Simulation summary

Within r2SCAN meta-GGA, Hf3ZnIn2 in P4/mmm is found to have a g(EF) of 0.54 per eV per atom. Within r2SCAN meta-GGA, Hf2Co2Ir2InGa in P-4m2 is found to have a N(EF) including spin-orbit coupling of 0.28 per eV per atom. Within r²SCAN+rVV10, C5H5Cs in Pnma is found to have an elastic stiffness C11 of 28.2 GPa, an elastic stiffness C12 of 9.8 GPa, an elastic stiffness C13 of 7.5 GPa, an elastic stiffness C22 of 24.8 GPa, an elastic stiffness C23 of 5.5 GPa and an elastic stiffness C33 of 20.0 GPa. Sr2CuAu6Sn intermetallic in C2/m was studied in r2SCAN meta-GGA, where its Cu quadrupolar coupling constant CQ (absolute value) equals 20.2 MHz, its highest pure quadrupole resonance frequency of copper equals 10.2 MHz, its Vzz at the Sn nucleus equals -7.84 ×10²¹ V/m² and its η of the EFG at Sn equals 0.66. Within r2SCAN meta-GGA, the barium tin germanide Ba3Sn4Ge2 in C2/m is found to have a σ_abs/V for a small spherical nanoparticle in water at λ = 400–700 nm of 11 μm²/μm³ and a σ_abs/V for a small spherical nanoparticle in water at λ = 700–1350 nm of 3.0 μm²/μm³. Within r2SCAN meta-GGA, the hafnium zirconium phosphide Hf3ZrP4 in P3m1 (remark: metallic, and in good metals electrons carry most of the heat) is found to have a bulk modulus divided by modulus of rigidity of 1.68, a compressional wave velocity of 5.59 km s⁻¹, a transverse sound velocity of 3.22 km s⁻¹, a Debye-averaged speed of sound of 3.57 km s⁻¹, a Debye temperature TD of 405 K and a minimum lattice contribution to the thermal conductivity of 0.97 W/m·K. BaNi3FeO8 in C2/m was studied in r²SCAN+U, where its ∂Eg/∂p equals 0.4 meV/GPa, its calculated change in band gap per unit volumetric strain equals -0.04 eV, its calculated direct-gap volume deformation potential aV equals -1.01 eV, its volume scaling exponent of the magnetic moment equals 0.15 and its bulk modulus −V(∂P/∂V) equals 91.9 GPa. Within r2SCAN meta-GGA, La6Ga2Ge in Immm is found to have a 4p orbital population per Ga atom (occupied states) of 2.1, a centroid of the occupied Ga 4p PDOS (EF = 0) of -1.23 eV, a 4s orbital population per Ge atom (occupied states) of 1.4, a centroid of the occupied Ge 4s PDOS (EF = 0) of -7.93 eV, a 4p orbital population per Ge atom (occupied states) of 3.0 and a centroid of the occupied Ge 4p PDOS (EF = 0) of -1.83 eV. Sb8Se3S9 in P-1 was studied in r²SCAN+rVV10 shifted to the HSE06 gap, where its RI (λ = 589 nm, ⊥ ab plane) equals 3.72, its n (E ∥ b, λ = 589 nm) equals 4.43 and its refractive index along the a axis at 589 nm equals 4.88. C8H12O4S in P21 was studied in r²SCAN+rVV10, where its calculated bandgap equals 4.17 eV. Within r²SCAN+rVV10, AuOsBr6 in C2/m is found to have an average Bader volume of Au of 22.0 Å^3, an average Bader volume of Os of 15.4 Å^3 and an average Bader volume of Br of 31.8 Å^3. Within r2SCAN meta-GGA, the titanium aluminum silicide Ti2AlSi3 in Amm2 is found to have a bare Drude plasma energy of 3.38 eV, a minimum unscreened ħω_p over polarizations of 2.66 eV, a lowest volume plasmon energy Ep of 18.69 eV, a fraction of incident sunlight absorbed by an opaque specimen of 47 %, a visible light transmittance of a 10 nm film of 21 % and a width of the photon-energy range with hyperbolic dispersion of 0.00 eV. the magnesium rhodium arsenide Mg3Rh4As in I4/mmm was studied in r2SCAN meta-GGA, where its Fermi-level DOS projected onto Rh 4d orbitals (per eV per Rh atom) equals 0.29, its Fermi-level DOS projected onto As 4s orbitals (per eV per As atom) equals 0.019 and its Fermi-level DOS projected onto As 4p orbitals (per eV per As atom) equals 0.14. Sr3Pd3Si2 in Pnma was studied in r2SCAN meta-GGA, where its Bader partial charge averaged over Sr sites equals 1.33 e, its Bader partial charge averaged over Pd sites equals -1.19 e and its Bader partial charge averaged over Si sites equals -0.21 e. NbO2I in Pnma was studied in r²SCAN+rVV10, where its closest Nb–O contact distance equals 1.79 angstrom and its closest Nb–I contact distance equals 2.96 angstrom. the palladium bismuth antimonide Pd3Bi2Sb2 in C2/m was studied in r2SCAN meta-GGA, where its real part of the dielectric constant at a wavelength of 633 nm equals -13 and its imaginary part of the dielectric constant at a wavelength of 633 nm equals 23.